Calculated properties

When cubic BN (F-43m) with C on 1.56% of the N sites (1.3×10²¹ cm⁻³) (periodic array of neutral dopants, at the undoped r2SCAN lattice, site symmetry 3m, no spin-orbit coupling) is calculated with LAK on r²SCAN geometries (remark: not checked against measurements; another form is close in energy, and other methods may prefer it), the shift on doping of the lowest level into which the valence band edge splits (minority spin) is -0.635 eV, the spectral weight of the lowest level into which the valence band edge splits (minority spin) is 8 %, the shift on doping of the second-lowest level into which the valence band edge splits (minority spin) is -0.259 eV, the spectral weight of the second-lowest level into which the valence band edge splits (minority spin) is 21 %, the shift on doping of the third-lowest level into which the valence band edge splits (minority spin) is 0.153 eV and the spectral weight of the third-lowest level into which the valence band edge splits (minority spin) is 58 %.